First-principles data

hybrid DFT (HSE06) gives a neutral Pd monovacancy in PdNiIn₄ (space group Fmmm) (vs. pure elements, 24 atoms/cell) (remark: doubtful: it includes the strain energy of another functional's geometry) an E_form of 1.53 eV.
mBEEF predicts that a neutral Pd-on-Sn antisite in CaPd2Sn (space group Pmmn) (32-atom cell) has a near-Fermi-level density of states (DOS, window half-width ≈ 0.4 eV) of 0.401 states/eV per atom.
vdW-DF3-opt2 predicts that a substitutional W impurity at the Zr site in Zr₂GaSb₃ (space group P4̄m2) (1 of 8 replaced) has a near-Fermi-level density of states (DOS, window half-width ≈ 0.4 eV) of 0.369 states/eV per atom.
TASK gives K₃Na₃Cd₃Sn₂PbS₁₂ (space group C2) a reflectance R at λ = 589 nm of 13.88 %, a n(589 nm) of 2.188, an extinction coefficient κ (λ = 589 nm) of 0.000, a n(193 nm) of 2.226 and an extinction coefficient κ (λ = 193 nm) of 0.983.
DFT (r2SCAN) predicts that a substitutional Ag impurity at the vanadium site in zircon-type bismuth orthovanadate (1 of 6 replaced) (remark: doubtful: it includes the strain energy of another functional's geometry) has a substitutional energy of 12.50 eV.
DFT (PBEsol) gives a substitutional Al impurity at the Si site (next to 2 Hf, 2 Mo and 2 Pt) in HfMoPt₄Si₆ (space group Pm) (1 of 12 replaced) a near-Fermi-level density of states (DOS, window half-width ≈ 0.4 eV) of 0.317 states/eV per atom.
hybrid DFT (HSE06) gives silver aluminum ditelluride (space group P4̄m2) a Voigt–Reuss–Hill shear modulus of 17.34 GPa, a Young's modulus (Voigt–Reuss–Hill average) of 46.21 GPa, an elastic constant C11 of 76.75 GPa, an elastic constant C12 of 23.27 GPa, an elastic constant C13 of 37.62 GPa and an elastic constant C33 of 63.57 GPa.
vdW-DF2 predicts that CrRu₂ (space group Pnma) has a near-Fermi-level density of states (DOS, window half-width ≈ 0.4 eV) of 0.891 states/eV per atom.